First-principles data

Within DFT (LDA), orthorhombic Co4CuAgAl2 (Cmmm) is found to have a net moment of 0.50 μB/atom.

Within LDA+SOC, tetragonal MnAg2AuS4 (I-42m) is found to have a net moment of 0.25 μB/atom.

trigonal CaMgVI6 (P312) was studied in rVV10, where its net moment equals 0.33 μB/atom.

tetragonal Co2AlGe (P4/mmm) (on the lattice of Co2AlSi) was studied in LAK, where its net moment equals 0.33 μB/atom.

Within DFT-r2SCAN, tetragonal Sb2CrO2Te3 (I4/mmm) is found to have a net moment of 0.37 μB/atom.

Within HSE12s, trigonal Nb2W3Co4 (P-3m1) is found to have a net moment of 0.94 μB/atom.

Within AM05, Hf3VO8 (Immm) is found to have a net moment of 0.08 μB/atom.

Ba2V3O9 (P21) (+1% biaxial strain in the (001) plane, other dimensions held) was studied in r2SCAN+rVV10, where its net moment equals 0.07 μB/atom.

monoclinic Cu2MnSnSSe3 (Cm) was studied in AM05, where its net moment equals 0.62 μB/atom.

Within DFT (LDA), trigonal CrCdInF6 (P312) (remark: doubtful: it relaxed to a cell whose proportions differ from the given one's by over 8%) is found to have a net moment of 0.33 μB/atom.

monoclinic Ca5VO6 (C2/m) (+2% uniaxial strain along [010]) was studied in AM05 (remark: not the ground state), where its net moment equals 0.25 μB/atom.

Within PBEsol+SOC, CrSnO2 (P63/mmc) is found to have a net moment of 0.74 μB/atom.